Within ωB97M(2)//PBE0-D3(BJ), the gas-phase reaction Y(MeCp)3 → Y(MeCp)2 + MeCp (remark: not checked against measurements) is found to have a ΔH_diss(298 K) of the bond of 393.2 kJ mol⁻¹. The reaction N-H* + Hf(NMe2)4 → N-Hf(NMe2)3* + HNMe2 (Hf(NMe2)4 = tetrakis(dimethylamido)hafnium) on amorphous Si3N4 film surface with NH2 and NH site densities of 4.3 and 4.3 nm⁻², respectively (A = 1.16 nm² per cell) was studied in r²SCAN+rVV10 (remark: crowded by its periodic images; one patch of a glass that a learned potential made; the slab has a lower form), where its Bader charge on the reacting Hf atom in the transition state equals 2.50 e.